Calculated properties

Task: estimate the r2SCAN+rVV10 result for an isolated slab with 5 metal-atom layers built from bulk ferroelectric Pca21 Hf0.5Zr0.5O2 in the (111) orientation (c-axis polarization, alternating hafnium and zirconium planes, H2O uptake of 1 per 45 Å² per side) (remark: not checked against measurements).
Answer: mean M–(μ_2-O) bond distance on the face with positive bound charge 2.06 Å, average q_Bader of O bound to 2 cations (P+ face) -1.31 e, mean M–(μ_3-O) bond distance on the face with positive bound charge 2.12 Å, average q_Bader of O bound to 3 cations (P+ face) -1.32 e, mean M–(μ_4-O) bond distance on the face with positive bound charge 2.17 Å and average q_Bader of O bound to 4 cations (P+ face) -1.35 e

Task: estimate the r2SCAN+rVV10 result for a substrate-free HfO2 film 6 cation layers thick, cut parallel to the (110) plane of the tetragonal P42/nmc crystal (1 adsorbed H2O per face per 26 Å² surface unit cell, indices based on a 3.6 × 3.6 × 5.2 Å unit cell) (remark: not checked against measurements; it may have no barrier to the lower form; sensitive to the arrangement of H; only metastable).
Answer: ⟨M–O⟩ bond length of 2-coordinated O at the higher-vacuum-level termination 2.00 Å, mean QTAIM charge of O coordinated by 2 cations at the surface with the higher vacuum level -1.25 e, ⟨M–O⟩ bond length of 3-coordinated O at the higher-vacuum-level termination 2.16 Å, mean QTAIM charge of O coordinated by 3 cations at the surface with the higher vacuum level -1.36 e, average bond length of 2-fold cation-coordinated OH at the termination with the higher vacuum level 2.17 Å and avg. Bader charge of 2-fold cation-coordinated OH on the slab face with higher E_vac -0.68 e

Task: estimate the r2SCAN+rVV10 result for a substrate-free TiO2 film (tetragonal rutile, P42/mnm) with (101) orientation and 6 layers of cations (uncapped, biaxial strain: -2%) (remark: not checked against measurements).
Answer: mean d(M–O_2c) at the surface 1.83 Å, average Bader charge of surface O_2c -1.10 e, mean d(M–O_3c) at the surface 1.99 Å and average Bader charge of surface O_3c -1.22 e

Task: estimate the r2SCAN+rVV10 result for a freestanding (111)-oriented nonpolar Pbcn ZrO2 thin film with a thickness of 5 cation layers (2 adsorbed H2O per face per 48 Å² surface unit cell, indices based on a 5.0 × 5.6 × 5.2 Å unit cell) (remark: not checked against measurements; the Pbcn crystal isn't quite a minimum; it may have no barrier to the lower form; only metastable).
Answer: mean d(M–O_2c) at the surface 2.00 Å, average Bader charge of surface O_2c -1.29 e, mean d(M–O_3c) at the surface 2.13 Å, average Bader charge of surface O_3c -1.36 e, average metal–OH bond length of surface μ_1-OH 2.02 Å and mean net Bader charge of OH attached to 1 cation at the surface -0.67 e

Q: What does r2SCAN+rVV10 give for free-standing Al2O3(001) (θ parent phase, C2/m, thickness of 4 cation layers) (bare slab, Miller indices for a 11.8 × 2.9 × 5.6 Å cell) (remark: not checked against measurements; it may have no barrier to the lower form; only metastable)?
A: The mean d(M–O_2c) at the surface is 1.77 Å, the average Bader charge of surface O_2c is -1.64 e, the mean d(M–O_3c) at the surface is 1.91 Å and the average Bader charge of surface O_3c is -1.65 e.